DFT-PBEsol gives KCuS (Cmcm) (remark: without LO-TO splitting) a highest-frequency Γ mode without LO–TO splitting of 263 cm^-1.
DFT-r2SCAN predicts that ordered Sn0.25Ge0.25Si0.5O2 (P2/m, #10) (remark: without LO-TO splitting) has a highest-frequency Γ mode without LO–TO splitting of 923 cm^-1.